At the LAK on r²SCAN geometries level, a Ga atom (bonded to 4 O; 3.48 Å from the defect) at interstitial H (charge -1; as H on metal; nearest metals Zn at 1.7 Å, Ga at 1.9 Å, In at 3.0 Å, In at 3.3 Å and Zn at 3.4 Å) in amorphous InGaZnO4 (remark: such values missed their lab check; a learned potential made the glass; usually not the lowest form at this charge) shows a quadrupole coupling C_Q of ⁷¹Ga of -18.7 MHz.